Computed values

HSE06+BSE run on Mg2 S1 Se1 in I-42d, #122 finished: refractive index at 589 nm with excitons = 2.303
LDA run on Cr3 Ge1 in Pm-3n, #223 finished: volume = 11.2 Å³ per atom